1. clean copper (111) surface, reaction [C6H6N]* + SiH3(NSi2H6) → NSi2H6* + [C6H6N]SiH3 at a full inhibitor layer of aniline (bound by aniline → C6H6N* + ½ H2; 5.4 per nm²), 1.48 nm² cell, gas at 10 Pa: transition-state theory on rev-vdW-DF2//r2SCAN+rVV10 (remark: not checked against measurements; a surface atom is drawn up, over an unknown barrier; an inhibitor lifts off the surface, over an unknown barrier; from a constrained structure, not a true saddle; with estimated vibrations) Arrhenius activation energy for reaction from the adsorbed state (250 °C) 2.35 eV, log10 of the forward rate constant from the adsorbed state (s⁻¹) at 250 °C -12.7, log10 of the reaction probability per impingement at T = 250 °C -26.6